Calculated properties

DFT (PBE) gives a NbMo<sub>5</sub>(0 1 0) slab (space group No. 65) (6.7 Å film) an E<sub>vac</sub> − E<sub>F</sub> of 4.41 eV.
DFT (PBEsol) predicts that a MoGeSi(1 1 0) slab (space group No. 107) (7.0 Å film) has an E<sub>vac</sub> − E<sub>F</sub> of 4.19 eV.
DFT (PBE) gives the (111) surface of Co (space group Fm-3m) (14.2 Å film) an E<sub>vac</sub> − E<sub>F</sub> of 5.04 eV. When Co (fcc, Fm-3m) is measured, the work function is 5 eV.
DFT (PBEsol) predicts that an ordered W<sub>0.4</sub>Mo<sub>0.6</sub>(1 0 0) slab (space group No. 12) (6.4 Å film) has an E<sub>vac</sub> − E<sub>F</sub> of 4.24 eV.
r2SCAN meta-GGA predicts that a Ca<sub>3</sub>Cu<sub>2</sub>O<sub>4</sub>Cl<sub>2</sub>(1 0 1) slab (space group No. 139) (3.8 Å film) has an E<sub>vac</sub> − E<sub>F</sub> of 5.27 eV.
PW91 predicts that a double perovskite La<sub>2</sub>CoRuO<sub>6</sub>(0 1 0) slab (8.6 Å film) has an E<sub>vac</sub> − E<sub>F</sub> of 4.03 eV.
DFT (PBEsol) predicts that a thin film exposing the (0001) face of Al (about 7 Å thick, with Co for the outermost Al) has an E<sub>vac</sub> − E<sub>F</sub> of 4.81 eV.
DFT (PBE) gives a Te-I(0001) slab (4.0 Å film) an E<sub>vac</sub> − E<sub>F</sub> of 4.15 eV. In the lab, Te (P3121) shows a work function of 4.7 eV (contact potential).
DFT (PBE) gives the (010) surface of AgSe (space group C2/c) (4.1 Å film) an E<sub>vac</sub> − E<sub>F</sub> of 5.15 eV.
DFT (PBE) predicts that a face-centered cubic Cu(1 1 1) slab (8.4 Å film) has an E<sub>vac</sub> − E<sub>F</sub> of 4.75 eV. As measured, it has a work function of 4.94 eV (single crystal, (111) face, clean surface).
DFT (PBEsol) predicts that the (001) surface of PdSb2 (space group Pa-3) (9.7 Å film) has an E<sub>vac</sub> − E<sub>F</sub> of 4.31 eV.
r2SCAN+D3(BJ) gives a W<sub>2</sub>MoSi<sub>6</sub>(0 0 1) slab (space group No. 21) (19.8 Å film) an E<sub>vac</sub> − E<sub>F</sub> of 4.14 eV.
DFT (PBEsol) predicts that a CaCo<sub>2</sub>As<sub>2</sub>(1 0 1) slab (space group No. 139) (7.4 Å film) has an E<sub>vac</sub> − E<sub>F</sub> of 4.52 eV.
DFT-LDA gives a freestanding sheet of ordered Zr<sub>0.5</sub>Ti<sub>0.5</sub>Se<sub>2</sub> (space group No. 10) (2 layers) an E<sub>vac</sub> − E<sub>F</sub> of 5.63 eV.
r2SCAN meta-GGA predicts that a RuCuAl<sub>2</sub>(1 1 0) slab (space group No. 67) (6.4 Å film) has an E<sub>vac</sub> − E<sub>F</sub> of 4.74 eV.
r2SCAN meta-GGA gives bismuth on the selenium site (site 3 of 3) in a sheet of ordered Sb<sub>2</sub>Se<sub>1.5</sub>Te<sub>1.5</sub> (1 in 6) (remark: doubtful) an E<sub>vac</sub> − E<sub>F</sub> of 5.11 eV.